DFT results

At the DFT (PBEsol) level, CuHgF5 [P-1] shows a unit-cell parameter a of 3.792 angstrom, a lattice constant b of 5.339 angstrom and a c of 5.476 angstrom.
At the DFT (r2SCAN) level, the (10-10) surface of Ru5Rh [R32] (4.0 Å film) shows a WF of 4.41 eV.
According to PET-MAD-S 1.6 (machine-learned potential), LaPd5Al2(100) [I4/mmm] (8.3 Å film) has a surface energy of 1.46 J/m².
At the DFT (r2SCAN) level, AgZnPS4(100) [I-4] (14.2 Å film) shows a surface energy of 0.30 J/m².